Al3BO6 (space group P-1); r²SCAN; magnetization M 0.00 μB/atom
RbTaReO6 (space group Cm); r2SCAN+rVV10; magnetization M 0.11 μB/atom
Ti3PtN (space group Pm-3m); r²SCAN; magnetization M 0.00 μB/atom
Cs2CoSiO4 (space group I-4); GGA-PBE; magnetization M 0.00 μB/atom